Simulation summary

With r2SCAN meta-GGA, we obtain for Ba2RhAu3Sn4 intermetallic (#115) a volume of 25.6 Å³/atom.
Calculations on Ba6PdPtAu intermetallic (#163) with r2SCAN meta-GGA yield a states at the Fermi level of 0.56 per eV per atom.